Simulation summary

Formula	Symmetry	System	experimental value	Functional	Remark	Result
Ga2AsSe	#123	-	-	r²SCAN	-	G 50 GPa; Young's modulus of elasticity 123 GPa
ordered In0.75Al0.25P	#215	-	-	HSE	-	HSE06 BTE lattice thermal conductivity κL in the best-conducting direction at room temperature 41.15 W m⁻¹ K⁻¹
MgV8O20	P-1	-	-	r2SCAN+rVV10	-	formation energy -2.6 eV atom⁻¹
Ag2CdSnTe2Se2	#42	-	-	r2SCAN+rVV10	-	calculated Eg 0.0 eV
ditungsten boride (W2B)	#87	-	-	r²SCAN	-	G 174 GPa; Young's modulus of elasticity 447 GPa
MoTeSe	#164	-	-	HSE	-	calculated Eg 0.9 eV
Sc4GeS3	#166	spin-orbit: if heavy	-	linear response in r2SCAN	-	dimensionless e-ph coupling constant 0.51
SbSiTe3	R-3	-	-	vdW-DF-cx	-	formation energy -0.1 eV atom⁻¹
ErFe2Ge2	#139	-	-	r²SCAN	4f moments left out	magnetic moment 1.1 μB/atom
NdGaO3	Pnma	-	-	HSE	-	formation energy -2.8 eV atom⁻¹
Mo3Si4	I-43d	-	-	r²SCAN	-	formation energy 0.1 eV atom⁻¹
Ag2SiS3	#14	-	density = 4.3988 g/cm³ (monoclinic, calculated from X-ray cell)	r2SCAN+rVV10	-	theoretical density 4.49 g/cm^3; energy relative to competing phases 7 meV atom⁻¹; cohesive energy 3.85 eV atom⁻¹
zinc oxide (ZnO)	-	-	-	r2SCAN, for one domain at 0 K	-	magnitude of d33 along [001] 11.9 pC/N
ZrRuSi	#189	-	-	r2SCAN, from the Fermi surface	-	average Drude plasma frequency 4.06 eV
Mn3FeS6	#148	-	-	r2SCAN+rVV10	-	Λ at κ_cum/κL = 0.5 (r2SCAN phonon BTE, 300 K) 19.4 nm; four-phonon scattering fraction for heat-carrying modes at room temperature from the Boltzmann transport equation with r2SCAN 4.8 %
rock-salt barium oxide	-	-	density = 5.992 g/cm³ (rock salt, 298 K, X-ray density), cohesive energy = 5.09 eV per atom	r2SCAN+rVV10	-	theoretical density 6.06 g/cm^3; energy relative to competing phases -513 meV atom⁻¹; cohesive energy 5.37 eV atom⁻¹
ThAgSn2	I4/mmm	-	-	Ziman's formula (on r2SCAN's electron-phonon coupling, with PBEsol's spin-orbit correction)	-	temperature coefficient of the phonon-limited resistivity at room temperature (r2SCAN, with any spin-orbit correction) 0.343 % per K
ordered ZnTe0.75S0.25	#215	-	-	HSE	-	calculated Eg^dir 2.06 eV
Bi4InTe7	#164	-	-	r2SCAN+rVV10, for the best-conducting or the mean polarisation	-	interband onset energy (interband ε₂ = 1, best-conducting or average polarisation) 0.65 eV
Cu2CdSiTeS3	Cm	-	-	r2SCAN's bands fitted to HSE06's (with spin-orbit coupling)	-	energy gap Eg of the band structure used, at the HSE06+SOC level 1.70 eV
tricalcium uranate (Ca3UO6)	#14	(11-2)-oriented surface	-	r²SCAN	perhaps lowered by a distortion	surface energy per unit area 1.0 J m-2
K2CuSb	#63	-	-	r2SCANh	-	magnetic moment 0.0 μB/atom
lanthanum scandium gallium garnet (La3Sc2Ga3O12)	#230	-	-	HSE	-	magnetic moment 0.0 μB/atom
rhombohedral antimony	-	-	-	Meep, on r2SCAN+D4	-	wire-grid PER at 193 nm 7.2 dB; wire-grid transmission for the passed polarisation at 193 nm 25 %